Simulation summary

Compound & Space group & Case & Functional & Electronic density of states near the Fermi level (within about 0.4 eV) [states/eV per atom] \\
\hline
SnSi$_{5}$Ge$_{5}$C & No. 6 & neutral germanium interstitial (Ge$_{i}$), 24-atom host supercell & r2SCAN & 0.093 \\